Computed values

Q: What does LC-ωPBE-D3(BJ)/SMD//B3LYP-D4 give for Ge–O bond cleavage in Ge(OH)₃-OSiH₃ (a cluster model of SiGe oxide) by aqueous HF₂⁻ (with 6 extra explicit water molecules and 1 M etchant, via an associative route) (remark: this method missed its lab check)?
A: The ΔG‡ at 25 °C (maximum rise in G from the reactants or any prior minimum) is 43.2 kJ/mol and the log10 of the Eyring rate constant per bond (s⁻¹) at 25 °C and 1 M etchant is 5.2.

Task: estimate the ωB97M-V//ωB97X-D3(BJ) result for gaseous PtMe(PMe3) (name: methyl(trimethylphosphine)platinum) (remark: not checked against measurements).
Answer: adiabatic electron affinity EA_ad 1.51 eV

Task: estimate the DFT (r2SCAN) result for C substituting for Si at the Σ5 (210)[001] symmetric tilt grain boundary in diamond-cubic Si (substitution for Si, distance to boundary plane 0.8 Å, q = 0, one solute atom every 0.99 nm²) (remark: not checked against measurements).
Answer: ΔE_seg (bulk Si substitutional reference, negative = exothermic segregation) -0.22 eV

Q: What does DFT (r2SCAN) give for Mo_Si at the Si core of the basal-plane 30° Shockley partial dislocation in SiC [P6₃mc, no. 186] (4H polytype, Burgers vector 1/3⟨1-100⟩, line along ⟨11-20⟩, glide plane (0001), core structure: glide set, with its core atoms paired along the line, one defect per 12.3 Å of line)?
A: The nearest-neighbor distance of Mo at the dislocation core, charge state 0 is 2.03 Å, the Löwdin Q(Mo), core site, charge state 0 is 0.99 e, the local magnetic moment of Mo at the dislocation core, charge state 0 (Hirshfeld partitioning) is 1.45 μB, the core-centre distance of the minimum-energy site, charge 0 is 2.8 Å and the percentage excess in Voronoi volume, in the pristine core, at its preferred site in charge state 0 is 3.8 %.